At the DFT-r2SCAN level, epsilon-VO(PO4) (Cc, No. 9) shows a density of 3.29 g/cm3, an energy relative to competing phases of -72 meV per atom and an E_coh per atom of 5.61 eV/atom.
According to DFT-r2SCAN, delta-YH2 has a density of 4.29 g/cm3, an energy relative to competing phases of -27 meV per atom, an E_coh per atom of 3.73 eV/atom and a DOS at the Fermi level of 0.22 per eV per atom. In experiments on it, the density is 4.29 g/cm³ (fcc).
At the DFT-r2SCAN level, LaNiRhAs2 (P4/nmm, No. 129) shows a density of 8.31 g/cm3, an energy relative to competing phases of 34 meV per atom, an E_coh per atom of 4.93 eV/atom and a DOS at the Fermi level of 0.48 per eV per atom.
According to r2SCAN+rVV10, CsYZnSe3 (Cmcm, No. 63) has a density of 4.90 g/cm3, an energy relative to competing phases of -27 meV per atom and an E_coh per atom of 4.15 eV/atom. As measured, CsYZnSe3 (Cmcm) has a density of 4.864 g/cm³ (orthorhombic, 153 K, calculated from lattice parameters, X-ray).
At the r2SCAN+rVV10 level, In3Ta3O6(BO3)2 (P31m, No. 157) shows a density of 6.87 g/cm3 and an E_coh per atom of 6.45 eV/atom.
At the r2SCAN+rVV10 level, KSnSb (R3m, No. 160) shows a density of 4.29 g/cm3 and an E_coh per atom of 2.83 eV/atom.
According to DFT-r2SCAN, NiHfS2 (P2_1/m, No. 11) has a density of 7.41 g/cm3 and an E_coh per atom of 5.52 eV/atom.
At the DFT-r2SCAN level, ZrTa5C3 (P31m, No. 157) shows a density of 13.33 g/cm3, an energy relative to competing phases of 39 meV per atom, an E_coh per atom of 8.26 eV/atom and a DOS at the Fermi level of 0.38 per eV per atom.
According to r2SCAN+rVV10, Ba2SrBr6 (I4/mmm, No. 139) has a density of 4.31 g/cm3, an energy relative to competing phases of 32 meV per atom and an E_coh per atom of 4.18 eV/atom.
According to DFT-r2SCAN, KTlF2 (P4mm, No. 99) has a density of 5.73 g/cm3, an energy relative to competing phases of 33 meV per atom and an E_coh per atom of 3.55 eV/atom.
At the DFT-r2SCAN level, La2Y2OsI4 (C2/c, No. 15) shows a density of 5.66 g/cm3, an energy relative to competing phases of 44 meV per atom and an E_coh per atom of 4.43 eV/atom.
At the DFT-r2SCAN level, Li4FeSb2 (P4_222, No. 93) shows a density of 4.23 g/cm3, an energy relative to competing phases of 136 meV per atom and an E_coh per atom of 2.73 eV/atom.